{"formula": "gas-phase reaction SeCl(NiPr2) → SeCl + NiPr2", "xc": "a collision-limit estimate on r²SCAN-D4//PBE0-D3(BJ)", "remark": "not checked against measurements", "upper-limit estimate of log10(k∞ / s⁻¹) at T = 200 °C": -4.6, "upper-limit estimate of log10(k∞ / s⁻¹) at T = 300 °C": -0.5, "upper-limit estimate of log10(k∞ / s⁻¹) at T = 400 °C": 2.4}
{"formula": "gas-phase reaction HfBr(NMe2)3 → HfBr(NMe2)2 + NMe2", "xc": "a collision-limit estimate on CCSD(T)//PBE0-D3(BJ)", "remark": "not checked against measurements", "upper-limit estimate of log10(k∞ / s⁻¹) at T = 200 °C": -24.8, "upper-limit estimate of log10(k∞ / s⁻¹) at T = 300 °C": -16.9, "upper-limit estimate of log10(k∞ / s⁻¹) at T = 400 °C": -11.3}
{"formula": "gas-phase reaction RuCpMe(CO)2 → RuCp(CO)2 + Me", "xc": "a collision-limit estimate on ωB97M(2)//PBE0-D3(BJ)", "remark": "not checked against measurements", "upper-limit estimate of log10(k∞ / s⁻¹) at T = 200 °C": -8.5, "upper-limit estimate of log10(k∞ / s⁻¹) at T = 300 °C": -3.8, "upper-limit estimate of log10(k∞ / s⁻¹) at T = 400 °C": -0.4}
{"formula": "gas-phase reaction InMe2(NEtMe) → InMe2 + NEtMe", "xc": "a collision-limit estimate on PBE0-D3(BJ)", "remark": "not checked against measurements", "upper-limit estimate of log10(k∞ / s⁻¹) at T = 200 °C": -7.5, "upper-limit estimate of log10(k∞ / s⁻¹) at T = 300 °C": -2.8, "upper-limit estimate of log10(k∞ / s⁻¹) at T = 400 °C": 0.6}
{"formula": "gas-phase reaction Ti(C5Me5)(OMe)3 → Ti(C5Me5)(OMe)2 + OMe", "xc": "a collision-limit estimate on r²SCAN-D4//PBE0-D3(BJ)", "remark": "not checked against measurements", "upper-limit estimate of log10(k∞ / s⁻¹) at T = 200 °C": -20.4, "upper-limit estimate of log10(k∞ / s⁻¹) at T = 300 °C": -13.5, "upper-limit estimate of log10(k∞ / s⁻¹) at T = 400 °C": -8.6}
{"formula": "gas-phase reaction SnMe3F → SnMe2F + Me", "xc": "a collision-limit estimate on r²SCAN-D4//PBE0-D3(BJ)", "remark": "not checked against measurements", "upper-limit estimate of log10(k∞ / s⁻¹) at T = 200 °C": -10.5, "upper-limit estimate of log10(k∞ / s⁻¹) at T = 300 °C": -5.4, "upper-limit estimate of log10(k∞ / s⁻¹) at T = 400 °C": -1.8}
{"formula": "gas-phase reaction La(thd)3 → La(thd)2 + thd", "case": "thd: 2,2,6,6-tetramethyl-3,5-heptanedionato", "xc": "a collision-limit estimate on r²SCAN-D4//PBE0-D3(BJ)", "remark": "not checked against measurements; the functionals disagree widely", "upper-limit estimate of log10(k∞ / s⁻¹) at T = 200 °C": -30.8, "upper-limit estimate of log10(k∞ / s⁻¹) at T = 300 °C": -21.5, "upper-limit estimate of log10(k∞ / s⁻¹) at T = 400 °C": -15.0}
{"formula": "gas-phase reaction [Hf(OEt)4]2 → 2 Hf(OEt)4", "xc": "a collision-limit estimate on ωB97M(2)//PBE0-D3(BJ)", "remark": "not checked against measurements", "upper-limit estimate of log10(k∞ / s⁻¹) at T = 200 °C": 5.4, "upper-limit estimate of log10(k∞ / s⁻¹) at T = 300 °C": 8.6, "upper-limit estimate of log10(k∞ / s⁻¹) at T = 400 °C": 10.8}
{"formula": "gas-phase reaction VOI3 → VOI2 + I", "xc": "a collision-limit estimate on CCSD(T)//PBE0-D3(BJ)", "remark": "not checked against measurements", "upper-limit estimate of log10(k∞ / s⁻¹) at T = 200 °C": -4.5, "upper-limit estimate of log10(k∞ / s⁻¹) at T = 300 °C": -0.7, "upper-limit estimate of log10(k∞ / s⁻¹) at T = 400 °C": 2.0}
{"formula": "gas-phase reaction CoCp2 → CoCp + Cp", "xc": "a collision-limit estimate on ωB97M-V//PBE0-D3(BJ)", "remark": "not checked against measurements; unsure, as CCSD(T) disagrees; a ground state's spin is unsure", "upper-limit estimate of log10(k∞ / s⁻¹) at T = 200 °C": -18.2, "upper-limit estimate of log10(k∞ / s⁻¹) at T = 300 °C": -11.5, "upper-limit estimate of log10(k∞ / s⁻¹) at T = 400 °C": -6.8}
{"formula": "gas-phase reaction GeCl3(acac) → GeCl3 + acac", "case": "acac: acetylacetonato", "xc": "a collision-limit estimate on CCSD(T)//PBE0-D3(BJ)", "remark": "not checked against measurements", "upper-limit estimate of log10(k∞ / s⁻¹) at T = 200 °C": -11.7, "upper-limit estimate of log10(k∞ / s⁻¹) at T = 300 °C": -6.1, "upper-limit estimate of log10(k∞ / s⁻¹) at T = 400 °C": -2.1}
{"formula": "gas-phase reaction SbH2(vinyl) → SbH2 + vinyl", "xc": "a collision-limit estimate on r²SCAN-D4//PBE0-D3(BJ)", "remark": "not checked against measurements", "upper-limit estimate of log10(k∞ / s⁻¹) at T = 200 °C": -8.8, "upper-limit estimate of log10(k∞ / s⁻¹) at T = 300 °C": -4.1, "upper-limit estimate of log10(k∞ / s⁻¹) at T = 400 °C": -0.8}
{"formula": "gas-phase reaction TiMe3 → TiMe2 + Me", "xc": "a collision-limit estimate on r²SCAN-D4//PBE0-D3(BJ)", "remark": "not checked against measurements", "upper-limit estimate of log10(k∞ / s⁻¹) at T = 200 °C": -10.8, "upper-limit estimate of log10(k∞ / s⁻¹) at T = 300 °C": -5.8, "upper-limit estimate of log10(k∞ / s⁻¹) at T = 400 °C": -2.3}
{"formula": "gas-phase reaction Mo(nPr)F5 → MoF5 + nPr", "xc": "a collision-limit estimate on ωB97M-V//PBE0-D3(BJ)", "remark": "not checked against measurements", "upper-limit estimate of log10(k∞ / s⁻¹) at T = 200 °C": 9.6, "upper-limit estimate of log10(k∞ / s⁻¹) at T = 300 °C": 11.5, "upper-limit estimate of log10(k∞ / s⁻¹) at T = 400 °C": 12.8}
{"formula": "gas-phase reaction Co(dmp)2 → Co(dmp) + dmp", "case": "dmp: 3-dimethylaminopropyl", "xc": "a collision-limit estimate on PBE0-D3(BJ)", "remark": "not checked against measurements; a ground state's spin is unsure", "upper-limit estimate of log10(k∞ / s⁻¹) at T = 200 °C": -8.6, "upper-limit estimate of log10(k∞ / s⁻¹) at T = 300 °C": -3.1, "upper-limit estimate of log10(k∞ / s⁻¹) at T = 400 °C": 0.8}
{"formula": "the gas-phase reaction Y(NH2)3 → Y(NH2)2 + NH2", "xc": "a collision-limit estimate on PBE0-D3(BJ)", "remark": "not checked against measurements", "upper-limit estimate of log10(k∞ / s⁻¹) at T = 200 °C": -24.6, "upper-limit estimate of log10(k∞ / s⁻¹) at T = 300 °C": -17.1, "upper-limit estimate of log10(k∞ / s⁻¹) at T = 400 °C": -11.8}